Calculated properties

1. HfSiO4 (space group I41/amd), interstitial Pd: r2SCAN with HSE06 band edges (remark: a lower state may be missing; less sure for a partly filled d or f shell; an unsure finite-size correction; the host's gap may be too narrow) (4+/3+) CTL above the VBM 0.59 eV, (4+/3+) CTL below the CBM 6.66 eV, (3+/2+) CTL above the VBM 1.32 eV, (3+/2+) CTL below the CBM 5.92 eV
2. Si2CN4 (silicon carbodiimide nitride) (space group Aea2), iron-on-silicon substitution (Fe_Si): r2SCAN with HSE06 band edges (remark: less sure for a partly filled d or f shell; the host's gap may be too narrow; this method missed its lab check) (+/0) CTL above the VBM 0.69 eV, (+/0) CTL below the CBM 5.08 eV, (0/−) CTL above the VBM 1.42 eV, (0/−) CTL below the CBM 4.35 eV, (−/2−) CTL above the VBM 4.19 eV, (−/2−) CTL below the CBM 1.58 eV